Simulation summary

compound, space group, system, theory, remark, result
Mn2Fe3Pt2Ni3, No. 99, "(110) facet, slab thickness = 7.3 Å", r2SCAN, not the ground state, electronic density of states near the Fermi level (within about 0.2 eV) 0.623 states/eV per atom; spin polarisation of the electronic states near the Fermi level -56.08 %; largest local magnetic moment (spin contribution) 4.454 Bohr magnetons
ZrNiCuAl, P-6m2, "(11-20) surface, 10.3 Å film", HSE06, -, electronic density of states near the Fermi level (within about 0.2 eV) 0.511 states/eV per atom
LaPt2ZnSi, No. 129, "(100) facet, slab thickness = 6.3 Å", rev-vdW-DF2, -, electronic density of states near the Fermi level (within about 0.2 eV) 0.509 states/eV per atom
BaAu, No. 62, "(100) facet, slab thickness = 12.4 Å", optB88-vdW, -, electronic density of states near the Fermi level (within about 0.2 eV) 0.750 states/eV per atom
AuIn8, I4/mmm, "(100) surface, 19.6 Å film", r2SCAN, -, electronic density of states near the Fermi level (within about 0.2 eV) 0.367 states/eV per atom
Heusler ScPd2Sn, Fm-3m, "(110) surface, 9.2 Å film", optB88-vdW, -, electronic density of states near the Fermi level (within about 0.2 eV) 0.680 states/eV per atom
Sc4Pt2AuAg, R-3m, "(11-20) surface, 9.3 Å film", r2SCAN+SOC, -, electronic density of states near the Fermi level (within about 0.2 eV) 0.763 states/eV per atom
TaRuCo2, No. 139, -, LDA (VWN), -, electronic density of states near the Fermi level (within about 0.2 eV) 0.831 states/eV per atom; mean carrier speed at the Fermi energy 3.024 10⁵ m/s
Ti2TaRh3, No. 123, "(110) facet, slab thickness = 8.2 Å", HSE06, -, electronic density of states near the Fermi level (within about 0.2 eV) 0.533 states/eV per atom
TaNi3, -, "(0001)-oriented slab, about 13 Å thick, with copper in place of the outermost nickel", PBEsol, -, electronic density of states near the Fermi level (within about 0.2 eV) 1.003 states/eV per atom
Nb4B2SnAs, No. 187, -, SOGGA, -, electronic density of states near the Fermi level (within about 0.2 eV) 0.405 states/eV per atom
Zr2Ta3Ir, No. 194, "(10-10) facet, slab thickness = 9.5 Å", r2SCAN, -, electronic density of states near the Fermi level (within about 0.2 eV) 1.090 states/eV per atom
WB4, No. 194, "(10-10) facet, slab thickness = 7.6 Å", r2SCAN, -, electronic density of states near the Fermi level (within about 0.2 eV) 0.254 states/eV per atom
BaPdP, No. 187, "(11-20) facet, slab thickness = 6.2 Å", r2SCAN, -, electronic density of states near the Fermi level (within about 0.2 eV) 0.871 states/eV per atom
TiCo2Al2, No. 160, -, BLYP, -, electronic density of states near the Fermi level (within about 0.2 eV) 0.943 states/eV per atom; spin polarisation of the electronic states near the Fermi level -20.15 %; largest local magnetic moment (spin contribution) 0.669 Bohr magnetons
V4WIr5, P4/mmm, "(101) surface, 10.8 Å film", vdW-DF3-opt2, "doubtful: the cells may differ in a second way, such as a distortion that only some of them made, so their differences needn't come from the stated change", electronic density of states near the Fermi level (within about 0.2 eV) 0.968 states/eV per atom
PtAg8, No. 139, "(001) facet, slab thickness = 6.0 Å", HSE06, doubtful, electronic density of states near the Fermi level (within about 0.2 eV) 0.296 states/eV per atom
NbRhNi2, No. 59, "(001) facet, slab thickness = 9.2 Å", r2SCAN, -, electronic density of states near the Fermi level (within about 0.2 eV) 0.754 states/eV per atom
Ti2Ta2Zn, No. 69, "(010) facet, slab thickness = 8.7 Å", r2SCAN, -, electronic density of states near the Fermi level (within about 0.2 eV) 1.231 states/eV per atom
V3PtN, No. 12, "(100) facet, slab thickness = 17.6 Å", r2SCAN+SOC, -, electronic density of states near the Fermi level (within about 0.2 eV) 0.810 states/eV per atom
TiTaMoAl, No. 99, "(110) facet, slab thickness = 4.6 Å", GAM, -, electronic density of states near the Fermi level (within about 0.2 eV) 1.151 states/eV per atom
Ti2CoGa, No. 123, "(110) facet, slab thickness = 7.8 Å", v2-sregTM, -, electronic density of states near the Fermi level (within about 0.2 eV) 0.987 states/eV per atom
BaAgZn2, R-3m, "(11-20) surface, 6.7 Å film", optB88-vdW, -, electronic density of states near the Fermi level (within about 0.2 eV) 0.665 states/eV per atom
AgSn, No. 87, "(101) facet, slab thickness = 8.9 Å", LDA, -, electronic density of states near the Fermi level (within about 0.2 eV) 0.408 states/eV per atom